DFT results

Task: estimate the GGA-PBEsol result for Eu_Ba (site 2 of 2) in 6H-BaFeO₃ (1 of 6 replaced).
Answer: lattice constant a 5.539 Å, lattice parameter c 13.50 Å, doped-site bond distance d_avg, averaged over the 12 nearest neighbours 2.748 Å and lattice volume change on a per-atom basis -1.740 %

Q: What does r²SCAN give for Cu_Si in A15 Mo₃Si (1 of 8 replaced)?
A: The lattice constant a is 4.884 Å, the doped-site bond distance d_avg, averaged over the 12 nearest neighbours is 2.732 Å and the lattice volume change on a per-atom basis is -0.066 %.

Q: What does r²SCAN give for tetragonal La₄Ni₃Bi₈ [P4̄m2, tetragonal]?
A: The lattice constant a is 4.584 Å and the lattice parameter c is 19.95 Å.

Task: estimate the GGA-PBEsol result for a free-standing 2D crystal of B₂S₂O₉.
Answer: lattice constant a 4.206 Å, unit-cell parameter b 7.788 Å and geometric thickness (center to center of the outermost atoms) 7.196 Å

Task: estimate the GGA-PBEsol result for vanadium replacing lanthanum in hexagonal La₂O₃ (1 of 18 replaced).
Answer: lattice constant a 3.874 Å, lattice parameter c 6.099 Å, doped-site bond distance d_avg, averaged over the 7 nearest neighbours 2.527 Å and lattice volume change on a per-atom basis -0.700 %

Q: What does r²SCAN give for Zn_Nb (5-fold site) in γ-Nb₄N₃ [I4/mmm, tetragonal] (1 of 20 replaced)?
A: The lattice constant a is 4.390 Å, the lattice parameter c is 8.619 Å, the doped-site bond distance d_avg, averaged over the 5 nearest neighbours is 2.345 Å and the lattice volume change on a per-atom basis is -0.206 %.

Task: estimate the r²SCAN result for tetragonal Ni₂AuGa [P4/mmm, tetragonal].
Answer: lattice constant a 3.804 Å and lattice parameter c 3.572 Å

Q: What does r²SCAN give for Ag_Ni in triclinic ScNi₂Zn₁₀ [P1̄, triclinic] (1 of 4 replaced)?
A: The lattice constant a is 5.043 Å, the unit-cell parameter b is 6.596 Å, the lattice parameter c is 6.596 Å, the doped-site bond distance d_avg, averaged over the 10 nearest neighbours is 2.616 Å and the lattice volume change on a per-atom basis is 2.649 %.

Q: What does r²SCAN give for a free-standing 2D crystal of HfPt₂S₃Se₃?
A: The lattice constant a is 3.651 Å, the unit-cell parameter b is 18.31 Å and the geometric thickness (center to center of the outermost atoms) is 3.259 Å.

Q: What does r²SCAN give for monoclinic ordered In₀.₇₅Al₀.₂₅As₀.₅Sb₀.₅ [C2, monoclinic]?
A: The lattice constant a is 8.783 Å, the unit-cell parameter b is 12.45 Å and the lattice parameter c is 6.225 Å.

Task: estimate the HSE result for monoclinic NaFeO₂ [Pc, monoclinic].
Answer: lattice constant a 5.698 Å, unit-cell parameter b 7.091 Å and lattice parameter c 5.400 Å

As measured, MnSe (F-43m) has a = 5.88 Å (β, zinc blende). As measured, MnSe (Fm-3m) has a density of 5.55 g/cm³ (288 K).
Task: estimate the r²SCAN result for zinc-blende MnSe [F4̄3m, cubic].
Answer: lattice constant a 5.923 Å, ρ 4.281 g/cm^3, mean nearest-neighbor separation 2.565 Å and average nearest-neighbor distance around Mn (CN = 4) 2.565 Å